Calculated properties

r²SCAN predicts that VFeIr<sub>2</sub> in P4/mmm has an electric field gradient V<sub>zz</sub> at Ir of 10.6 ×10²¹ V/m², an asymmetry parameter of the electric field gradient at Ir of 0.38, an absolute value of eQV_zz/h at the iridium nucleus of 210 MHz and a highest pure quadrupole resonance frequency of iridium of 107 MHz.

r²SCAN gives BaSn<sub>2</sub>O<sub>3</sub> in C2 an rms displacement of Ba along the a axis at 298 K of 0.122 angstrom, an RMS atomic displacement (Ba, b axis, 298 K) of 0.134 angstrom, a u<sub>rms</sub>,∥c(Ba, 298 K) of 0.094 angstrom, an rms displacement of Sn along the a axis at 298 K of 0.115 angstrom, an RMS atomic displacement (Sn, b axis, 298 K) of 0.108 angstrom and a u<sub>rms</sub>,∥c(Sn, 298 K) of 0.119 angstrom.

r2SCAN+U gives Mg<sub>6</sub>CoO<sub>8</sub> in Fm-3m a Weiss constant θ of -3.9 K.

r2SCAN+rVV10 predicts that C<sub>9</sub>H<sub>9</sub>N in P2<sub>1</sub>/c has a mean Bader effective charge Q<sub>B</sub> of C of 0.09 e and a mean Bader effective charge Q<sub>B</sub> of H of 0.05 e.

r2SCAN with spin–orbit coupling gives electron carriers in Na<sub>3</sub>NpO<sub>4</sub>(OH)<sub>2</sub> in Fdd2 (remark: The undoped crystal's own electrons and holes change the coefficient by 10 μV/K or more up to 10¹⁸ per cm³ at 600 K and up to 10²⁰ at 900 K, and the second set's often at heavier doping and lower temperature too. Those values, of which some even have their sign reversed, hang on the gap, and on giving electrons and holes the same relaxation time. r2SCAN usually makes a gap too narrow. HSE06 gives these bands a gap of 3.14 eV; The electrons are so heavy that they may hop rather than move in bands, which the calculation assumes) a thermopower S with 1e+20 carriers/cm³ at 900 K of -407 μV/K and a thermopower S with 1e+21 carriers/cm³ at 900 K of -215 μV/K.

r²SCAN gives the 197Au Mössbauer parameters of Sr<sub>5</sub>RhAu<sub>2</sub> in C2/c an electric quadrupole splitting at the gold nucleus of -0.88 mm/s, an electric field gradient V<sub>zz</sub> at Au of -7.82 ×10²¹ V/m² and an asymmetry parameter of the electric field gradient at Au of 0.60.

r²SCAN gives metavariscite-type InPO<sub>4</sub>·2H<sub>2</sub>O (T = 300 K) a phonon thermal conductivity (κ<sub>ph</sub>) of 2.3 W m⁻¹ K⁻¹, a monoisotopic lattice thermal conductivity of 2.3 W m⁻¹ K⁻¹, a κ<sub>lat</sub> (grain size 100 nm) of 1.9 W m⁻¹ K⁻¹, a lattice heat diffusivity of 1.0 mm²/s and an anharmonic phonon linewidth as a percentage of phonon frequency (weighted by heat capacity) of 3.6.

r²SCAN gives Li<sub>2</sub>IrO<sub>4</sub> in C2/m an electric field gradient V<sub>zz</sub> at Ir of -9.54 ×10²¹ V/m² and an asymmetry parameter of the electric field gradient at Ir of 0.68.

r2SCAN with spin–orbit coupling predicts that NaGdS<sub>2</sub> in R-3m has an anisotropy constant K of 0.019 MJ/m³ and a MAE of 0.011 meV per magnetic atom.

r2SCAN with spin–orbit coupling predicts that Co<sub>5</sub>B<sub>2</sub>P in I4/mcm has an anisotropy constant K of -0.71 MJ/m³ and a MAE of -0.064 meV per magnetic atom.

r2SCAN with HSE06 band edges gives a Cl atom occupying an O lattice site in rutile GeO<sub>2</sub> in P4<sub>2</sub>/mnm (at the allowed chemical potentials that minimize its formation energy) (remark: further charges may be stable) a defect formation energy at the valence band maximum (q = +1) of 1.06 eV.

r2SCAN+rVV10 predicts that PtBi2 in Pnnm has an electric field gradient V<sub>zz</sub> at Pt of -0.84 ×10²¹ V/m² and an asymmetry parameter of the electric field gradient at Pt of 0.06.

r2SCAN+rVV10 shifted to the HSE06 gap predicts that RbCuTe in P-6m2 has a direct-transition absorption onset at α = 10 × 10⁴ cm⁻¹ of 2.89 eV and an α<sub>direct</sub> at λ = 589 nm of 4.9 per μm.

r²SCAN gives Y<sub>4</sub>PtBi in P2<sub>1</sub>/m an energy above the ground-state hull of 64 meV/atom, a cohesive energy per atom of 4.91 eV per atom, a DOS at E<sub>F</sub> of 0.44 per eV per atom, a bare electronic specific heat coefficient γ of 6.24 mJ/(mol K²), a theoretical density of 7.40 g/cc and a ΔE<sub>f</sub> with SOC of -0.826 eV per atom.

r²SCAN gives LaIrAl4 in Pmma an absolute value of eQV_zz/h at the iridium nucleus of 227 MHz and a highest pure quadrupole resonance frequency of iridium of 113 MHz.

r2SCAN with spin–orbit coupling predicts that YZr<sub>2</sub>Co<sub>2</sub> in I4/mmm has an orbital contribution to the Y magnetic moment with spins oriented along the c axis of -0.004 μB, an orbital contribution to the Co magnetic moment with spins oriented along the c axis of 0.032 μB, an orbital moment per Y atom (M ∥ a) of -0.005 μB and an orbital moment per Co atom (M ∥ a) of 0.028 μB.

r²SCAN predicts that PtB in P-3m1 has a lowest plasmon energy ħω_pl of 17.29 eV and an energy width ΔE of the hyperbolic window of 0.13 eV.

r2SCAN+rVV10 predicts that BiTeCl on In2Se3-oct has an interlayer dipole step of -0.039 eV.

r²SCAN predicts that amorphous Zr<sub>10.8</sub>Pb<sub>8.6</sub>Bi<sub>6.3</sub>Te<sub>11.5</sub>O<sub>62.8</sub> (remark: a learned potential made the glass) has a static dielectric constant of 21.576.

r2SCAN+rVV10 with HSE06 band edges predicts that Mn on Ca's site in CaAcAgTe3 in P21/m (in the growth that favours it most) (remark: further charges may be stable) has a defect formation energy with E<sub>F</sub> halfway between the VBM and CBM of 0.36 eV.

r2SCAN with spin–orbit coupling gives hole carriers in Ba<sub>5</sub>Bi<sub>2</sub>O<sub>10</sub> in Cc (remark: The holes are so heavy that they may hop rather than move in bands, which the calculation assumes) a thermopower S with 1e+18 carriers/cm³ at 900 K of 868 μV/K, a thermopower S with 1e+19 carriers/cm³ at 900 K of 671 μV/K, a thermopower S with 1e+20 carriers/cm³ at 900 K of 473 μV/K and a thermopower S with 1e+21 carriers/cm³ at 900 K of 275 μV/K.

r²SCAN predicts that Ca<sub>6</sub>Ge<sub>2</sub>N in P2<sub>1</sub>/c has a net magnetic moment μ of 0.00 μB/atom.

r2SCAN with spin–orbit coupling predicts that Ca2Co(CN)2 in Ibam has an anisotropy constant K of 0.0054 MJ/m³ and a MAE of 0.0059 meV per magnetic atom.

HSE predicts that a configurationally random alloy of As<sub>0.733</sub>Sb<sub>1.267</sub>Te<sub>3</sub> in R-3m has an E<sub>c</sub>(k ≈ (0, 0.1, 1.18)) − E<sub>VBM</sub> of 0.53 eV, a gap from the valence-band maximum to the conduction-band edge at zone-boundary k = (0.5, 0, 0.5) of 0.68 eV, an E<sub>c</sub>(k ≈ (0.13, 0.13, 0)) − E<sub>VBM</sub> of 0.68 eV, an E<sub>c</sub>(k ≈ (0.07, 0.07, 0)) − E<sub>VBM</sub> of 0.77 eV, an E<sub>c</sub>(k ≈ (0.23, 0, 0.8)) − E<sub>VBM</sub> of 0.82 eV and a gap from the valence-band maximum to the conduction-band edge at zone-boundary k = (0, 0.5, 1) of 0.86 eV.

r2SCAN with HSE06 band edges gives Sr on AlGaSb2(001) (remark: this method failed a lab check: a barrier's change between two contacts on one III–V crystal; this method failed a lab check: a barrier's change between two nitrides or other such compounds on Si or Ge) a φ<sub>Bn</sub> of 0.19 eV and a φ<sub>Bp</sub> of 0.65 eV.

r²SCAN predicts that YPt<sub>2</sub>CuAl in I-4m2 has an electric field gradient V<sub>zz</sub> at Pt of -28.0 ×10²¹ V/m² and an asymmetry parameter of the electric field gradient at Pt of 0.06.

r²SCAN gives CaAg2Au2 in I4/mmm an electric field gradient V<sub>zz</sub> at Au of -31.8 ×10²¹ V/m², an asymmetry parameter of the electric field gradient at Au of 0.00, an absolute value of eQV_zz/h at the gold nucleus of 421 MHz and a highest pure quadrupole resonance frequency of gold of 211 MHz.

r²SCAN gives BaRuSbO<sub>6</sub> in P312 a u<sub>rms</sub>,∥c(O, 298 K) of 0.099 angstrom and a root-mean-square displacement of oxygen perpendicular to the c axis at 298 K of 0.091 angstrom.

r2SCAN with spin–orbit coupling gives FeNi3Rh2 in C2/m a Fe orbital moment for magnetization along [0.06 0 1] of 0.072 μB, a Rh orbital moment for magnetization along [0.06 0 1] of 0.040 μB, a Fe orbital moment for magnetization along [1 0 −0.19] of 0.054 μB and a Rh orbital moment for magnetization along [1 0 −0.19] of 0.043 μB.

r2SCAN+rVV10 gives SnHgCu2Te3Se in Cm an rms displacement of Cu along the a axis at 298 K of 0.137 angstrom, an RMS atomic displacement (Cu, b axis, 298 K) of 0.140 angstrom, a u<sub>rms</sub>,∥c(Cu, 298 K) of 0.143 angstrom, an rms displacement of Hg along the a axis at 298 K of 0.166 angstrom, an RMS atomic displacement (Hg, b axis, 298 K) of 0.156 angstrom and a u<sub>rms</sub>,∥c(Hg, 298 K) of 0.150 angstrom.

r2SCAN+rVV10 with HSE06 band edges predicts that ZrRh<sub>3</sub>(110) [Pm-3m]/Pb<sub>2</sub>ZrTiO<sub>6</sub>(110) [I4mm] [perovskite (100)] (remark: this method failed a lab check: a barrier's change between two metals on one substrate) has a φ<sub>Bn</sub> of 0.81 eV.

r²SCAN predicts that a neutral Sn vacancy in stannite Cu2MnSnSe4 in I-42m (Sn-rich) (remark: ends as Mn on Sn's site beside a vacancy of Mn) has an energy of formation of 1.79 eV.